DFT results

## hafnia (HfO2) in Pca2_1, No. 29, zirconium incorporated on the hafnium sublattice next to titanium incorporated on the hafnium sublattice, charge -1, spin 1/2, about C1 symmetry, nucleus: Hf with 7 O at 2.05 to 2.26 Å, 3.54 Å from the atom with the most spin
r2SCAN on HSE06 geometries results
remark: hardly checked against measurements for such a metal; the electron may be partly the host's own; the isotropic part lacks core polarization
¹⁷⁷Hf isotropic hyperfine parameter a_iso: 5.13 MHz
¹⁷⁷Hf anisotropic hyperfine parameter b (A∥ = a + 2b): 0.19 MHz